Computed values

Task: estimate the PBEsol result for a (0001)-oriented film of Si₃N₄ (about 7 Å thick, with P for the outermost N).
Answer: ionization potential 5.62 eV

Task: estimate the revPBE result for P replacing Te (site 1 of 2) in SnGe₂SeTe₂ [Cm] (1 in 8) (remark: doubtful: it includes the strain energy of another functional's geometry).
Answer: energy of substitution 0.89 eV

Q: What does PBEsol give for the (11-20) surface of PTaC2 [R3m] (6.1 Å film) (remark: doubtful: the gap is so narrow that the bands may be crossed or inverted)?
A: The calculated minimum direct energy gap is 0.399 eV.

Q: What does PBEsol give for LiFeAs(100) surface [P4/nmm] (3.7 Å film) (remark: doubtful)?
A: The mean nearest-neighbour (NN) spacing is 2.347 Å, the film thickness (nucleus to nucleus) is 2.267 Å and the min. internuclear distance is 2.241 Å.